LaZn₃N₃ (P6₃/mmc, no. 194) (T = 300 K) was studied in r²SCAN, where its 50% thermal conductivity accumulation frequency equals 79 cm^-1 and its 90% thermal conductivity accumulation frequency equals 175 cm^-1.